DFT results

In experiments on ZnGeN2 (Pna21), the band gap is 3.3 eV (approximate value). Calculations on orthorhombic ZnGeN2 (Pna21, No. 33) with DFT-HSE06 yield a calculated bandgap of 3.27 eV. Calculations on ordered Hf0.5Zr0.5SeTe (Pm, No. 6) with rev-vdW-DF2 yield a density of states N(E) averaged over approximately EF ± 0.2 eV of 0.214 states/eV per atom. With RPBE, we obtain for a neutral O-site vacancy (6-fold site) in A-La2O3 (30-atom cell, O-rich growth conditions) (remark: doubtful: it includes the strain energy of another functional's geometry) an energy of formation of 6.20 eV. With DFT-PBEsol, we obtain for Sc3BiO6 (R3) an electron band mass of 1.29 m0. Calculations on a (001) surface slab of scandium selenide ScSe (approximately 8 Å thick, with Mn on the outermost Sc sites) with DFT-PBE yield a density of states N(E) averaged over approximately EF ± 0.2 eV of 0.382 states/eV per atom, a degree of spin polarisation around EF of -51.46 % and a highest spin magnetic moment among all atomic sites of 4.069 μ_B. With revPBE, we obtain for N replacing O (next to 2 Ga and 2 In) in indium gallium oxide InGaO3 (R32, No. 155) (x_N = 8.33%) a total spin moment ms of the cell of 1 μ_B and a highest spin magnetic moment among all atomic sites of 0.702 μ_B. Calculations on the titanium niobium carbide TiNbC2 (P4/mmm, No. 123) with WC yield a calculated bandgap of 0.00 eV. When Al (Fm-3m) is measured, the mean surface energy is 0.98 J/m². With DFT (LDA), we obtain for the (111) surface of Al (Fm-3m) (7.0 Å film) an E_surf of 0.94 J/m2. In experiments on AlCo (Pm-3m), the density is 6.04 g/cm³ (given as specific gravity). With DFT-PBEsol, we obtain for AlCo intermetallic (P-6m2, No. 187) an a-axis lattice constant of 2.704 angstrom, a unit cell dimension c of 3.755 angstrom, a density ρ of 5.999 g/cm³, a ⟨dNN⟩ of 2.442 angstrom and a minimum atomic pair distance r_min of 2.442 angstrom. Calculations on the (010) surface plane of manganese cobalt phosphide MnCoP (Pnma, No. 62) (3.4 Å thick film) with DFT-r2SCAN yield a magnetic moment of 1.63 μB per atom. Calculations on a (111) film of LaH2 (about 10 Å thick, with I for the outermost H) with DFT-PBEsol yield a density of states N(E) averaged over approximately EF ± 0.2 eV of 0.294 states/eV per atom. As measured, bulk LiNbO3 (R3c) has an optical gap of 3.8 eV (single crystal, approximate, absorption edge at 330 nm). Calculations on the (11-20) surface plane of rhombohedral LiNbO3 (R3c, No. 161) (7.7 Å thick film) with PBE0@PBE yield a calculated bandgap of 5.46 eV. With DFT-PBEsol, we obtain for P replacing Si (site 2 of 2) in ordered Ge0.75Si0.25 (P3m1, No. 156) (x_P = 12.5%) (remark: doubtful) a total spin moment ms of the cell of 0.245 μ_B and a highest spin magnetic moment among all atomic sites of 0.017 μ_B. Calculations on BP (P-6m2, No. 187) with rev-vdW-DF2 yield an a-axis lattice constant of 3.210 angstrom and a unit cell dimension c of 7.156 angstrom. With DFT-PBE, we obtain for a (001) surface slab of Ru2Al3 intermetallic (approximately 7 Å thick, with Ge on the outermost Al sites) (remark: doubtful) a density of states N(E) averaged over approximately EF ± 0.2 eV of 0.530 states/eV per atom. Calculations on ordered Si0.5Ge0.5 (C2/m, No. 12) (-1% biaxial strain in the (11-20) plane ({110} of the parent cubic lattice)) with GFN1-xTB (tight binding) yield a calculated ε(lowest unoccupied) − ε(highest occupied) of 0.000 eV.